DFT results

We ran r2SCAN on GdCu$_8$Cd$_3$GaGe$_3$Te$_4$Se$_{12}$ (Pm) (remark: the magnetic order is undecided) and found that its maximum local magnetic moment is 6.99 μB, its magnetic polarization J is 0.10 T and its magnetic energy difference ΔE = E$_{other}$ − E$_{FM}$ (lowest-energy other order) is -2 meV per magnetic atom.
When ZnHfTa$_2$O$_8$ (C2/c) is calculated with DD-r2SCANH with spin-orbit coupling, the calculated E$_g$ is 6.48 eV.
We ran r2SCAN+rVV10 on Ba$_3$(O$_2$)$_7$ (C2/m) and found that its maximum local magnetic moment is 0.51 μB, its magnetic polarization J is 0.37 T, its magnitude of the spin polarisation P at the Fermi energy is 100 % and its magnetic energy difference ΔE = E$_{other}$ − E$_{FM}$ (lowest-energy other order) is 6 meV per magnetic atom.
When the (1 0 7) MgIn$_2$ surface (I4/mmm) is calculated with r2SCAN+rVV10 (remark: perhaps lowered by a distortion), the surface energy per unit area is 0.62 J m-2.